Calculated properties

With LAK, we obtain for Lu4Sn3PbO14 (space group R-3m) (remark: doubtful: it includes the strain energy of another functional's geometry) a formation energy of -2.77 eV/atom.